{"formula": "SnGeSc4Te8", "sg": "C222, No. 21", "xc": "DFT-PBEsol", "remark": "doubtful: it relaxed to a cell whose proportions differ from the given one's by over 8%", "formation energy [eV/atom]": -0.83}
{"formula": "RuCoCu2", "sg": "P4/mmm, No. 123", "xc": "DFT (r2SCAN)", "remark": "doubtful", "formation energy [eV/atom]": 0.26}
{"formula": "Rb2NaIrCl6", "sg": "P-3m1, No. 164", "xc": "BLYP", "remark": "doubtful: it includes the strain energy of another functional's geometry", "formation energy [eV/atom]": -1.53}
{"formula": "calcium iridate", "sg": "Cmcm, No. 63", "xc": "DFT-PBEsol", "remark": "doubtful", "formation energy [eV/atom]": -1.77}
{"formula": "BaIrP", "sg": "Cmce, No. 64", "xc": "DFT (r2SCAN)", "formation energy [eV/atom]": -1.11}
{"formula": "TaV3Co2", "sg": "Fmm2, No. 42", "xc": "hybrid DFT (HSE06)", "formation energy [eV/atom]": 0.11}
{"formula": "FeCo3Ni12", "sg": "Amm2", "xc": "DFT-PBEsol", "formation energy [eV/atom]": -0.01}
{"formula": "V5CrPd2", "sg": "P-4m2, No. 115", "xc": "SevenNet-0 (machine-learned potential)", "formation energy [eV/atom]": -0.13}
{"formula": "In2Ga3Al3N8", "sg": "R3m, No. 160", "xc": "SevenNet-l3i5 (machine-learned potential)", "formation energy [eV/atom]": -0.31}
{"formula": "NbVO5", "sg": "Pmn21, No. 31", "xc": "hybrid DFT (HSE06)", "formation energy [eV/atom]": -2.52}
{"formula": "Sc10BC", "sg": "C2/m", "xc": "DFT (r2SCAN)", "remark": "doubtful: it includes the strain energy of another functional's geometry", "formation energy [eV/atom]": -0.12}
{"formula": "Zr4HF3", "sg": "I-42m, No. 121", "xc": "SevenNet-0 (machine-learned potential)", "remark": "doubtful: it relaxed to a cell whose proportions differ from the given one's by over 8%", "formation energy [eV/atom]": -1.51}
{"formula": "PtNiZn3", "sg": "C2/c, No. 15", "xc": "DFT (LDA)", "remark": "doubtful: it includes the strain energy of another functional's geometry", "formation energy [eV/atom]": -0.35}
{"formula": "Y3IrNi2Al3", "sg": "P-62m, No. 189", "xc": "DFT (r2SCAN)", "formation energy [eV/atom]": -0.71}
{"formula": "Ti4MoIr5", "sg": "P4/mmm, No. 123", "xc": "r2SCAN+SOC", "remark": "doubtful: it includes the strain energy of another functional's geometry", "formation energy [eV/atom]": -0.78}
{"formula": "Sc4CSeS2", "sg": "Cmmm, No. 65", "xc": "PET-MAD-S 1.6 (machine-learned potential)", "formation energy [eV/atom]": -1.83}
{"formula": "rock-salt SrS", "sg": "Fm-3m", "xc": "rVV10", "remark": "doubtful: it includes the strain energy of another functional's geometry", "formation energy [eV/atom]": -2.34, "measured": "formation enthalpy = -452.3 kJ/mol (298 K)"}
{"formula": "Co3Pt5", "sg": "P4/mmm, No. 123", "xc": "DFT (r2SCAN)", "remark": "doubtful: it includes the strain energy of another functional's geometry", "formation energy [eV/atom]": -0.15}
{"formula": "Cu4C4N4TeSeS2", "sg": "Cm, No. 8", "xc": "r2SCAN+SOC", "remark": "doubtful: it includes the strain energy of another functional's geometry", "formation energy [eV/atom]": 0.21}
{"formula": "Zr2Sn2SSe7", "sg": "P3m1, No. 156", "xc": "r2SCAN+D3(BJ)", "formation energy [eV/atom]": -1.02}
{"formula": "Hf2Ti2N", "sg": "Cmmm, No. 65", "xc": "DFT (r2SCAN)", "formation energy [eV/atom]": -0.82}
{"formula": "Hf3S2Se3Te", "sg": "Cm, No. 8", "case": "sheet, layer count 1", "xc": "optB86b-vdW", "remark": "doubtful: it includes the strain energy of another functional's geometry", "formation energy [eV/atom]": -1.30}
{"formula": "Rh6CoNiAl8", "sg": "I4/mmm, No. 139", "xc": "DFT (LDA)", "remark": "doubtful: it includes the strain energy of another functional's geometry", "formation energy [eV/atom]": -1.00}
{"formula": "V4Co5Pd", "sg": "Cm", "xc": "DFT-PBEsol", "formation energy [eV/atom]": -0.12}